Calculated properties

Q: What does r²SCAN+rVV10 give for C2/m NbAs2(20-1) on Fm-3m Co(100)?
A: The interface separation energy is 2.88 J/m², the minimum interfacial distance is 2.28 angstrom and the contact potential across the interface is 0.532 eV.

Task: estimate the r²SCAN+rVV10 with HSE06 band edges result for body-centered cubic Li(110) deposited on α-SrTa2O6(101) (remark: this method failed a lab check: a barrier's change between two metals on one substrate).
Answer: Φ_Bn 0.151 eV and Φ_Bp 4.65 eV

Q: What does r²SCAN+rVV10 give for hexagonal Hf(10-10)/cubic PtAl(100)?
A: The interface separation energy is 3.52 J/m², the minimum interfacial distance is 2.58 angstrom and the contact potential across the interface is -0.606 eV.

Q: What does a dielectric-dependent hybrid+SOC give for the junction between LaxBi1−xAlO3 (x = 0.5) and KTaxSb1−xO3 (x = 0.25) on a (001) NaTaO3 substrate (remark: this method failed a lab check: barrier for electrons)?
A: The ΔE_c (KTa0.25Sb0.75O3 relative to La0.5Bi0.5AlO3) is -1.88 eV.

Q: What does r²SCAN+rVV10 give for cubic SnTe(110)/chalcopyrite AgAlTe2(101)?
A: The interface separation energy is 0.341 J/m², the minimum interfacial distance is 2.76 angstrom and the interface dipole is -0.0769 eV.

Task: estimate the r²SCAN+rVV10 result for P-3m1 Ta2C(0001) on F-43m ZnS(100), fit 2.
Answer: minimum interfacial distance 2.43 angstrom and interface dipole 1.26 eV

Task: estimate the r²SCAN+rVV10 with HSE06 band edges result for P6/mmm NdGa2(0001) on P63mc CdSe(10-10) (remark: this method failed a lab check: a barrier's change between two metals on one substrate; 4f levels left out).
Answer: Φ_Bn -0.392 eV and Φ_Bp 1.85 eV

Task: estimate the r²SCAN+rVV10 with HSE06 band edges result for Fm-3m Au(111) on P312 SrGeTeO6(0001) (remark: this method failed a lab check: a barrier's change between two metals on one substrate).
Answer: Φ_Bn 3.89 eV and Φ_Bp 1.36 eV

Task: estimate the r²SCAN+rVV10 result for P63/mmc Hf(10-11) on P21/c As2Se3(010), fit 2 (remark: this method failed a lab check: work of separation).
Answer: interface separation energy 3.13 J/m²

Task: estimate the r²SCAN+rVV10 result for tetragonal NbP(101)/zircon-type HfSiO4(100) (remark: this method failed a lab check: work of separation).
Answer: interface separation energy 1.46 J/m²

Q: What does r²SCAN+rVV10 give for cubic BAs(111)A/TiO2(110) [P4_2/mnm], coincidence cell 2?
A: The interface separation energy is 1.65 J/m², the minimum interfacial distance is 1.38 angstrom and the interface dipole is -0.575 eV.

Task: estimate the r2SCAN meta-GGA result for the BaMn/amorphous Al2O3 interface (remark: a learned potential made the glass).
Answer: metal work function after separation from the dielectric 2.29 eV and work of separation with slabs frozen at the interface geometry 2.00 J/m²

Q: What does r²SCAN+rVV10 with HSE06 band edges give for a tetragonal Ba2HfS4(001)/cubic BaO(100) junction?
A: The ΔE_v (Ba2HfS4 relative to BaO) is 0.136 eV and the ΔE_c (Ba2HfS4 relative to BaO) is -1.47 eV.

Q: What does r2SCAN meta-GGA give for HfB2 on GaSb(001)?
A: The interfacial energy is 2.31 J/m².

Task: estimate the HSE06+SOC result for In0.125Al0.875N/Al0.5625Ga0.4375N on GaN(0001) (remark: this method failed a lab check: barrier for holes).
Answer: ΔE_v (In0.125Al0.875N relative to Al0.5625Ga0.4375N) -0.127 eV

Task: estimate the r²SCAN+rVV10 result for Fm-3m YSb(100) on I41/amd GdVO4(110) (remark: this method failed a lab check: work of separation).
Answer: interface separation energy 0.913 J/m²